r2SCAN+rVV10 run on α-cristobalite SiO2(101) at a hydroxyl coverage of 4.9 nm⁻² (one OH per silanol Si), reaction O-H* + Ta(NtBu)(NMe2)3 → O-Ta(NtBu)(NMe2)2* + HNMe2 (first ligand exchange), simulation box cross-sectional area: 1.63 nm2 (remark: this method missed its lab check on barriers; a barrierless path may exist; a lower path may exist) finished: Ea (from the adsorbed state) = 0.09 eV, ETS relative to the separated reactants = -1.10 eV, reverse energy barrier from the product state before desorption = 1.34 eV, effective activation barrier E_eff (maximum height of any state above any preceding state, desorption included) = 1.00 eV
ωB97M-V//r2SCAN+rVV10 run on H-terminated Ge(001)-(2×1), reaction BH3(g) + H* → BH2* + H2(g) (exchange with a surface group; the two bonds swap partners) at a surface Sn atom next to Ge, slab model with a 2.56 nm² lateral cell (remark: not checked against measurements; no saddle was found) finished: activation barrier from the adsorbed state = 0.89 eV
RPBE//r2SCAN+rVV10 run on F-terminated Si(100)-(2×1), one F per dimer atom, etch step (*Si)2(*SiF)SiF + HF(g) → (*Si)2SiF2 + *SiHF (HF breaking the Si-Si dimer bond), periodic surface cell, 1.18 nm² in area (remark: r2SCAN+rVV10 missed its lab check on barriers) finished: intrinsic activation energy (relative to the adsorbed reactant) = 1.50 eV
rev-vdW-DF2//r2SCAN+rVV10 run on Ge(111) surface with each topmost Ge atom bonded to one H atom, etch step (*Ge)GeH2(OH) + HF(g) + H2O(g) → *GeH + GeH2F(OH)(g) + H2O(g) (HF breaking the last Ge-Ge back bond, with H2O as the proton's relay), simulation box with 1.25 nm² in-plane area (remark: r2SCAN+rVV10 missed its lab check on barriers) finished: energy barrier from the adsorbed reactants to the transition state = 1.47 eV, barrier height relative to the separated reactants = 0.46 eV, backward activation energy Ea,b (adsorbed products as reference) = 0.96 eV, ΔE_overall (maximum of later-state minus earlier-state energy, incl. desorption) = 1.47 eV
r2SCAN+rVV10 run on hydroxylated α-Al2O3(0001) surface with 15.3 nm⁻² of bridging OH, reaction O-H* + (O)2WF4* → (O)3WF3* + HF (later ligand exchange; following O-H* + WF6 → O-WF5* + HF and then O-H* + O-WF5* → (O)2WF4* + HF; the grafted W is bonded to two O and one OH of the surface), simulation box cross-sectional area: 1.37 nm2 (remark: this method missed its lab check on barriers) finished: Ea = 0.73 eV, reverse energy barrier from the product state before desorption = 0.22 eV, effective activation barrier E_eff (maximum height of any state above any preceding state, desorption included) = 1.06 eV
r2SCAN+rVV10 run on β-Si3N4(0001) terminated with 6.0 NH2/nm² and 6.0 NH/nm², etch step (*N)2(*NH)Si(NH2) + HF(g) + HF(g) → (*N)(*NH)SiF(NH2) + *NH + HF(g) (HF breaking the Si-N back bond (to *N), with a second HF as the proton's relay), periodic surface cell, 1.50 nm² in area (remark: this method missed its lab check on barriers; a higher saddle may lie on the way; the saddle covers only a later part of the step) finished: intrinsic activation energy (relative to the adsorbed reactant) = 1.85 eV, TS energy relative to separated reactants = 0.21 eV